* tetragonal IrV: RPA@r2SCAN formation energy -0.5 eV per atom
* CaO<sub>3</sub>SrV (space group P2/c), 2 + 2 superlattice: r2SCAN (remark: not the ground state) net magnetic moment 0.5 μB per atom